Calculations on an O atom (bonded to 3 In and 1 Ga; 2.71 Å from the defect) at an O vacancy holding two H (charge +2; as one H on metal and a hydroxyl; the missing O was bonded to 4 In; nearest metals In at 2.2 Å, In at 2.2 Å, In at 2.2 Å, In at 2.7 Å and In at 3.8 Å) in a-InGaO (In:Ga = 3:1) with r²SCAN (remark: not checked against measurements; a learned potential made the glass; without the cell's charged background, about 0.2 eV higher per unit of positive charge; with the core hole its sign may differ) yield an initial-state chemical shift of the O 1s binding energy from its mean in the defect-free film of 0.64 eV and an initial-state O 1s core-level binding energy shift relative to the same atom in the defect-free structure of 0.31 eV.
With r²SCAN, we obtain for an In atom (bonded to 5 O; 2.68 Å from the defect) at interstitial H (charge -1; as a hydroxyl; nearest metals Zn at 2.5 Å, In at 2.7 Å, In at 2.9 Å, In at 2.9 Å and In at 3.1 Å) in a-InZnO (In:Zn = 5:1) (remark: such values missed their lab check, which had only other elements; a learned potential made the glass; it may ionize in a larger cell; metals trap two of the electrons, and in HSE06 such forms are almost never as stable as charge +1; includes a lasting rearrangement of the glass) a C_Q (e²qQ/h) of ¹¹⁵In of 320 MHz and a quadrupole asymmetry parameter η of 0.30.
Calculations on a struck Si lattice atom in silicon dioxide (α-quartz structure, bonded to 4 O, 180-atom cell at 0 K, kicked along [-0.41 0.18 0.24 -1], 51° from pointing at a bonded neighbour, on a line that passes 1.2 Å from the O atom 1.1 Å ahead) with r2SCAN molecular dynamics (remark: this method missed its lab check in oxides; from the kinematics of one head-on collision with a free atom) yield a minimum incident H ion energy to transfer the threshold displacement energy (any surviving defect) of 232 eV, a minimum incident He ion energy to transfer the threshold displacement energy (any surviving defect) of 71.2 eV, a minimum incident B ion energy to transfer the threshold displacement energy (any surviving defect) of 38.7 eV, a minimum incident F ion energy to transfer the threshold displacement energy (any surviving defect) of 32.3 eV, a minimum incident Ar ion energy to transfer the threshold displacement energy (any surviving defect) of 32.1 eV and a minimum incident As ion energy to transfer the threshold displacement energy (any surviving defect) of 39.2 eV.
Calculations on Zn_Si in zinc blende carborundum (net spin 3 μB at charge +1 and 2 μB at charge 0) with DD-r2SCAN yield an ε(+1/0) − E_v of 0.49 eV and an E_c − ε(+1/0) of 2.12 eV.
With HSE06//r2SCAN+rVV10, we obtain for GaN(10-10) terminated by one OH per top Ga and one H per top N, after OH→F substitution of 2.0 per nm² (0.99 nm² cell) a vacuum-referenced VBM of the slab's upper half of -7.58 eV and a LUMO level of the upper half of the slab relative to vacuum of -3.75 eV.
Calculations on adsorbed Mo[N(CH3)2]4 on the silicon-terminated (110) surface of Mo5Si3 with rev-vdW-DF2 (remark: some starts fell apart, so it may be short-lived) yield a vibrational zero-point energy change accompanying adsorption of 0.14 eV, a net atoms-in-molecules (AIM) charge of the adsorbate of -0.84 e, an adsorption-induced work function change at a coverage of one adsorbate per 1.68 nm² of -1.55 eV and a highest harmonic vibrational frequency of the adsorbate of 3038 1/cm.
With PBEsol on HSE06 geometries, we obtain for V_Ga–B_Ga in ZB gallium(III) arsenide (charge -2, spin 1/2, about Cs symmetry, nucleus: As with 3 Ga at 2.42 to 2.45 Å, 3.78 Å from the atom with the most spin, mean of 2 alike) a C_Q(⁷⁵As) of -41.3 MHz and a Voronoi atomic spin population ρ of 0.048 electrons.
With RPBE//r2SCAN+rVV10, we obtain for the reaction Hf(OiPr)* + F* + iPrOH(g) → Hf(OiPr)2* + HF(g) at a top Hf atom (originally bonded to 6 F; already out on the surface, 6.3 Å from its lattice site) on m-HfO2(-111) fluorinated to 18.3 F per nm² (in a rebuilt form of the surface, 1.31 nm² cell) (remark: not checked against measurements; a state may be metastable; includes a rearrangement of the surface; the surface has many rebuilt forms, and lower ones may exist; the surface is metastable, as it has a lower form) a reaction energy of the ligand's uptake of 0.52 eV.
Calculations on V_Ge–In_Ge in diamond-cubic germanium [Fd-3m] (net spin 1 μB at charge -2 and 0 μB at charge -3) with HISS (remark: it has rearranged away from the named sites; such values missed their lab check) yield a relaxation energy in charge state -2, from the equilibrium geometry of charge state -3 of 0.03 eV, a Huang–Rhys factor for lattice relaxation after the charge-state change -3 → -2, evaluated in charge state -2 of 1.6, an effective vibrational energy ħΩ of the charge -2 state along the -2/-3 configuration coordinate of 18 meV, a relaxation energy in charge state -3, from the equilibrium geometry of charge state -2 of 0.03 eV, a Huang–Rhys factor for lattice relaxation after the charge-state change -2 → -3, evaluated in charge state -3 of 1.6 and an effective vibrational energy ħΩ of the charge -3 state along the -2/-3 configuration coordinate of 19 meV.
Calculations on the gas-phase dissociative ionization e⁻ + BCl(NMe2) → BCl + NMe2⁺ (rearranged) + 2 e⁻ with CCSD(T)//ωB97X-D3(BJ) (remark: not checked against measurements) yield a thermochemical threshold at 0 K of 9.30 eV.
With r2SCAN with HSE06 band edges, we obtain for Ce_Si in diamond cubic elemental silicon (remark: not converged with the cell's size; a charge may not be stable; such peaks were too low in GaN; not checked against measurements) a luminescence peak if a centre of charge 0 captures a hole radiatively of 0.48 eV.
With LAK ΔSCF on r2SCAN geometries, we obtain for an O atom (neighbours Ga at 1.84 Å (which has 4 O), Zn at 1.94 Å (3 O), In at 2.19 Å (5 O), In at 2.50 Å (5 O); H at 2.25 Å; 2.25 Å from the defect) at an O vacancy holding one H (charge -1; as H on metal; the missing O was bonded to 2 In and 1 Zn; nearest metals In at 1.8 Å, In at 1.9 Å, Zn at 2.2 Å, Ga at 3.3 Å and Zn at 3.5 Å) in melt-quenched amorphous InGaZnO4 (quench rate 3 K/ps) (remark: not checked against measurements; a learned potential made the glass; it may ionize in a larger cell; metals trap two of the electrons, and in HSE06 such forms are almost never as stable as charge +1; without the cell's charged background, about 0.2 eV higher per unit of positive charge) an O 1s chemical shift in binding energy, referenced to the average of all O sites in the defect-free film of -0.27 eV.